DFT results

According to vdW-DF-cx, Sb(Te) in tetragonal HgTe2Zn (I-42d) (1 in 16) has a substitution energy of 1.02 eV. At the PET-OMat-S (machine-learned potential) level, Ge substituting for Ga in Sr3TaGa2O9 (P-3m1) (1 in 4) shows a substitution energy of -1.53 eV. At the DFT (r2SCAN) level, Zr(Sc) (site 2 of 2) in tetragonal Ag5MgSc4 (P4/mmm) (1 in 16) shows a substitution energy of 0.77 eV. According to hybrid DFT (HSE06), Mn(Sc) (site 2 of 2) in rhombohedral GaN5Sc2Y2 (R3m) (1 in 6) (remark: doubtful: it includes the strain energy of another functional's geometry) has a substitution energy of 4.19 eV. At the DFT (PBEsol) level, O(N) (site 6 of 6) in trigonal Al2GaN6Sc3 (P3m1) (1 in 18) shows a substitution energy of -1.13 eV. At the BEEF-vdW level, Mg(Si) in CaF2-type CoSi2 (1 in 16) shows a substitution energy of 1.26 eV. At the DFT (r2SCAN) level, Lu(La) (next to 3 As, 2 Bi and 1 Te) in triclinic As3BiLa6Te2 (P-1) (1 in 18) shows a substitution energy of 0.83 eV. At the HSE06+D3(BJ) level, Li substituting for Sn in SnTiNb2S8 (C2) (1 in 4) shows a substitution energy of -1.65 eV.